Calculated properties

crystal	space group	method	remark	result
AsBa2GaPt6	R-3m, No. 166	r²SCAN	-	elastic constant (C11) 174 GPa; elastic constant (C12) 91.4 GPa; elastic constant (C13) 88.2 GPa; elastic constant (C33) 145 GPa; elastic constant (C44) 19.4 GPa; elastic constant (C14) -10.2 GPa
Fe2InNNi	P4/mmm, No. 123	r²SCAN	-	elastic constant (C11) 297 GPa; elastic constant (C12) 88.5 GPa; elastic constant (C13) 111 GPa; elastic constant (C33) 282 GPa; elastic constant (C44) 81.7 GPa; elastic constant (C66) 75.5 GPa
CaGaGeRh2	P4/nmm, No. 129	r²SCAN	-	elastic constant (C11) 176 GPa; elastic constant (C12) 84.1 GPa; elastic constant (C13) 109 GPa; elastic constant (C33) 175 GPa; elastic constant (C44) 37.9 GPa; elastic constant (C66) 53.0 GPa
AgInSr2	P2_1/m, No. 11	r²SCAN	-	elastic constant (C46) 2.2 GPa
Cr2NiSe4	C2/m, No. 12	r²SCAN	-	elastic constant (C44) 56.9 GPa; elastic constant (C55) 46.2 GPa; elastic constant (C66) 31.0 GPa; elastic constant (C15) -8.2 GPa; elastic constant (C25) 13.7 GPa; elastic constant (C35) 5.9 GPa
K4P4O12·2H2O	P-1, No. 2	r²SCAN	-	elastic constant (C24) 0.8 GPa; elastic constant (C25) 2.2 GPa; elastic constant (C26) -0.8 GPa; elastic constant (C34) -1.2 GPa; elastic constant (C35) 1.6 GPa; elastic constant (C36) 1.4 GPa
C14H38N4NiO10	P-1, No. 2	r²SCAN+rVV10	-	elastic constant (C45) 1.4 GPa; elastic constant (C46) 2.1 GPa; elastic constant (C56) 2.0 GPa
Nb3Mo3SnSi	R3	r²SCAN	-	elastic constant (C11) 358 GPa; elastic constant (C12) 136 GPa; elastic constant (C13) 147 GPa; elastic constant (C33) 342 GPa; elastic constant (C44) 123 GPa; elastic constant (C14) 18.8 GPa
GaHf2Zn	Amm2, No. 38	r²SCAN	-	elastic constant (C11) 221 GPa; elastic constant (C12) 105 GPa; elastic constant (C13) 69.9 GPa; elastic constant (C22) 168 GPa; elastic constant (C23) 107 GPa; elastic constant (C33) 209 GPa
Ga3IrRh2	P4/mmm, No. 123	r²SCAN	-	elastic constant (C11) 313 GPa; elastic constant (C12) 177 GPa; elastic constant (C13) 175 GPa; elastic constant (C33) 314 GPa; elastic constant (C44) 78.7 GPa; elastic constant (C66) 78.6 GPa
YRuGe	Pnma	r²SCAN	-	elastic constant (C11) 206 GPa; elastic constant (C12) 84.9 GPa; elastic constant (C13) 86.1 GPa; elastic constant (C22) 202 GPa; elastic constant (C23) 128 GPa; elastic constant (C33) 184 GPa
CaInPtSn	C2/m, No. 12	r²SCAN	-	elastic constant (C46) 0.4 GPa
GeSe6Ti	C2/m, No. 12	r²SCAN+rVV10	-	elastic constant (C44) 26.7 GPa; elastic constant (C55) 10.2 GPa; elastic constant (C66) 12.0 GPa; elastic constant (C15) 1.7 GPa; elastic constant (C25) -2.2 GPa; elastic constant (C35) -6.2 GPa
LaPtP	P63/mmc	r²SCAN	-	elastic constant (C11) 215 GPa; elastic constant (C12) 111 GPa; elastic constant (C13) 79.3 GPa; elastic constant (C33) 157 GPa; elastic constant (C44) 45.1 GPa
CoNTa3	P-1, No. 2	r²SCAN	-	elastic constant (C44) 125 GPa; elastic constant (C55) 87.4 GPa; elastic constant (C66) 124 GPa; elastic constant (C14) -5.5 GPa; elastic constant (C15) 2.0 GPa; elastic constant (C16) 39.4 GPa
Sc3FeB7	Cmcm	r²SCAN	-	elastic constant (C44) 212 GPa; elastic constant (C55) 204 GPa; elastic constant (C66) 197 GPa
Ge3La2Pd	Imm2, No. 44	r²SCAN	-	elastic constant (C44) 37.6 GPa; elastic constant (C55) 40.4 GPa; elastic constant (C66) 45.6 GPa
CZn23Zr6	Fm-3m, No. 225	r²SCAN	-	elastic constant (C11) 164 GPa; elastic constant (C12) 93.7 GPa; elastic constant (C44) 80.1 GPa
IrSc8Zn2	C2/m, No. 12	r²SCAN	-	elastic constant (C11) 118 GPa; elastic constant (C12) 48.8 GPa; elastic constant (C13) 59.9 GPa; elastic constant (C22) 122 GPa; elastic constant (C23) 51.5 GPa; elastic constant (C33) 118 GPa
AsLa2Ni2Sb	P-6m2, No. 187	r²SCAN	-	elastic constant (C11) 158 GPa; elastic constant (C12) 93.6 GPa; elastic constant (C13) 61.3 GPa; elastic constant (C33) 121 GPa; elastic constant (C44) 44.7 GPa
Zr4Ru2N	Fd-3m	r²SCAN	-	elastic constant (C11) 300 GPa; elastic constant (C12) 129 GPa; elastic constant (C44) 83.2 GPa
Br6InLiTh	P-31c, No. 163	r²SCAN+rVV10	-	elastic constant (C11) 29.3 GPa; elastic constant (C12) 15.1 GPa; elastic constant (C13) 12.1 GPa; elastic constant (C33) 16.7 GPa; elastic constant (C44) 7.4 GPa; elastic constant (C15) 4.3 GPa
Sc2NiSi	P21/m	r²SCAN	-	elastic constant (C46) 2.6 GPa
Co2Sc8Sn	C2/m, No. 12	r²SCAN	elastically unstable	elastic constant (C44) 6.5 GPa; elastic constant (C55) 33.4 GPa; elastic constant (C66) 8.3 GPa; elastic constant (C15) -7.2 GPa; elastic constant (C25) 0.3 GPa; elastic constant (C35) 7.3 GPa
V2MoRh	Cmcm	r²SCAN	-	elastic constant (C44) 108 GPa; elastic constant (C55) 103 GPa; elastic constant (C66) 105 GPa
Ni8Sn	I4/mmm, No. 139	r²SCAN	-	elastic constant (C11) 330 GPa; elastic constant (C12) 100 GPa; elastic constant (C13) 158 GPa; elastic constant (C33) 271 GPa; elastic constant (C44) 116 GPa; elastic constant (C66) 48.4 GPa
Ir6Mn2Rh	C2/m, No. 12	r²SCAN	-	elastic constant (C44) 208 GPa; elastic constant (C55) 203 GPa; elastic constant (C66) 186 GPa; elastic constant (C15) 10.7 GPa; elastic constant (C25) 12.5 GPa; elastic constant (C35) -7.8 GPa
As6F46Nd2Xe5	C2/m, No. 12	r²SCAN+rVV10	-	elastic constant (C11) 28.9 GPa; elastic constant (C12) 10.6 GPa; elastic constant (C13) 17.0 GPa; elastic constant (C22) 33.2 GPa; elastic constant (C23) 9.8 GPa; elastic constant (C33) 22.6 GPa
P3SSc6Se2	C2/m, No. 12	r²SCAN	-	elastic constant (C44) 90.1 GPa; elastic constant (C55) 59.9 GPa; elastic constant (C66) 55.2 GPa; elastic constant (C15) 17.0 GPa; elastic constant (C25) -7.8 GPa; elastic constant (C35) -5.8 GPa
La2MnS6Zr	P2_1/c, No. 14	r²SCAN	-	elastic constant (C46) 2.2 GPa
CrF6Ti	P-1, No. 2	r²SCAN+U	-	elastic constant (C45) 4.8 GPa; elastic constant (C46) -3.5 GPa; elastic constant (C56) 32.5 GPa
Pt2SbAs	P3m1	r²SCAN	-	elastic constant (C11) 164 GPa; elastic constant (C12) 109 GPa; elastic constant (C13) 87.6 GPa; elastic constant (C33) 140 GPa; elastic constant (C44) 25.7 GPa; elastic constant (C14) -13.7 GPa